{"formula": "α-cristobalite SiO2(101) with 4.9 single silanols per nm²", "case": "C atom (in C3H7Cl3MoO; bonded to 3 H and C; one of 2 alike) of the adsorbed product of the step O-MoCl4* + iPrOH → O-MoCl3(OiPr)* + HCl (earlier: MoCl5 binds at O-H and loses Cl as HCl), coverage 0.61 per nm²", "xc": "HSE06 ΔSCF on r2SCAN+rVV10 geometries", "remark": "not checked against measurements; the product may have lower forms", "core-level C 1s binding-energy shift (relative to C bonded to 3 H and C in gaseous iPrOH) [eV]": -0.11}
{"formula": "Ru(0001), with a quarter layer of O in hcp hollows (2×2)", "case": "C atom (bonded to H, 2 C and Ru, and to Ru of the surface) of intact adsorbed (benzene)(1,3-cyclohexadiene)ruthenium, coverage 0.99 per nm²", "xc": "RPBE ΔSCF on r2SCAN+rVV10 geometries", "remark": "not checked against measurements", "core-level C 1s binding-energy shift (relative to C bonded to H, 2 C and Ru in gaseous Ru(C6H6)(chd), 1.42, 1.43 and 2.13 Å from its heavy neighbours, after adding the adsorbate-free surface's work function) [eV]": -0.25}